{"formula": "diamond cubic silicon", "case": "point defect Au_Si, charge +1, spin 1, about Cs symmetry, nucleus: Si with 4 Si at 2.35 to 2.36 Å, 5.94 Å from the atom with the most spin, mean of 2 alike", "xc": "HSE06", "remark": "the ground state is unsure; the isotropic part lacks core polarization", "principal ²⁹Si hyperfine value (smallest in size) [MHz]": -6.44, "principal ²⁹Si hyperfine value (middle in size) [MHz]": -6.65, "principal ²⁹Si hyperfine value (largest in size) [MHz]": -13.8}